Computed values

crystal; space group; case; theory; lowest optical phonon frequency at Γ (imaginary shown as negative) [cm-1]
tetragonal ordered Zr0.5Ti0.5N; P4/mmm; uniaxial strain ∥ [001]: -1.5%; PET-MAD-S 1.6 (machine-learned potential); 199.5
trigonal gallium aluminum phosphide (Ga2AlP3); P3m1; -; DFT-PBEsol; 50.70